Simulation summary

When V2O3 (monoclinic) is measured, the ordered moment is 1.2 μB (for V, low-temperature phase).
Q: What does HSE06 give for vanadium(III) oxide (Iba2, no. 45)?
A: The highest V on-site moment magnitude within atom-centered spheres is 1.54 μB.

Q: What does HSE06 give for U(PO4)(OH) (Cmce, no. 64)?
A: The highest U on-site moment magnitude within atom-centered spheres is 1.70 μB.